DFT results

formula & space group & system & theory & result \\
\hline
Ge₃C(11-20) slab & P3m1, #156 & 3.6 Å thin film & GGA-PBE & mean nearest-neighbor separation 2.029 Å; slab thickness between the outermost nuclei 2.985 Å; shortest nearest-neighbor distance 1.882 Å \\
Ti2AlN & P63/mmc & (11-20) surface, 5.9 Å film & GGA-PBEsol & surface energy σ 2.5 J m-2 \\
Fe₂Co₃PtNi₂ & Pmmm, #47 & Mn_{Fe} defect (next to 4 Co, 4 Ni and 4 Pt), 25% Mn doping & GGA-PBEsol & a-axis lattice constant 3.588 Å; b lattice parameter 3.597 Å; lattice parameter c 7.014 Å; mean dopant-site bond length (CN = 12) 2.570 Å; relative change in mean atomic volume 0.374 % \\
GeO₂ & - & slab model of the (001) surface, thickness ≈ 7 Å, Hf substituted for the outermost Ge & HSE06@PBE & VBM depth below vacuum 5.1 eV \\